Calculated properties

With PBEsol, we obtain for MoSiC2 (P3m1) (+3% isotropic strain within the (10-10) plane) a frequency of the lowest Γ-point optical mode (negative values denote imaginary frequencies) of 155.2 cm-1.
Calculations on a nanosheet of Bi2Sb2SeTe5 (+3% uniaxial strain along the shortest lattice vector, other dimensions fixed) with HSE06+D3(BJ) (remark: doubtful: the k-points may have missed a band edge, or a crossing of bands) yield a valence band maximum below the vacuum level of 5.55 eV.